First-principles data

According to r2SCAN, TaAlF₆ (#225) has an electron effective mass of 3.16 m_0.

At the PBEsol level, Rb₂Zn₂OSe₂ (#12) (uniaxial strain ε = +1% along [100]) shows an E_strain of 0.599 meV atom⁻¹ and a uniaxial stress (+ tensile, − compressive) of 0.817 GPa.

According to LDA, Hg₃SSeTe (#44) has an E_form of -0.19 eV/atom.

At the PET-OMat-S (machine-learned potential) level, AcTlSe₂ (#166) shows a Hill-averaged shear modulus G_H of 17.23 GPa, a VRH Young's modulus of 44.01 GPa, a c11 of 61.50 GPa, a c12 of 21.05 GPa, a c13 of 22.57 GPa and a c33 of 43.86 GPa.

According to PET-OMat-S+D3(BJ) (machine-learned potential), Sn7GeAs8Se8 (P2) (at 3 GPa) (remark: without LO-TO splitting) has a highest-frequency Γ mode without LO–TO splitting of 283 cm-1.

At the PET-OMat-S (machine-learned potential) level, HfPd₂Ni (#139) shows a Hill-averaged shear modulus G_H of 70.81 GPa, a VRH Young's modulus of 186.9 GPa, a c11 of 227.4 GPa, a c12 of 147.9 GPa, a c13 of 139.7 GPa and a c33 of 249.8 GPa.

At the r2SCAN level, double perovskite NaLa₂TaO₆ shows a theoretical band-gap energy of 4.54 eV.

According to PBEsol+SOC, YPdP (#194) (remark: doubtful) has a N(E) within ~0.2 eV of E_F of 0.374 states/eV per atom.